Simulation summary

HSE06 gives a S atom occupying a C lattice site paired with F in an interstitial position in 4H-silicon carbide [P6_3mc] (4H polytype, charge 0, spin 1/2, on the hexagonal site of C, about Cs symmetry, nucleus: Si with 4 C at 1.88 to 1.89 Å, 2.73 Å from the atom with the most spin) (remark: probably depends on the cell's size; the isotropic part lacks core polarization) an isotropic ²⁹Si hyperfine coupling a of 4.96 MHz and an axial ²⁹Si hyperfine coupling b (A∥ = a + 2b) of -2.14 MHz.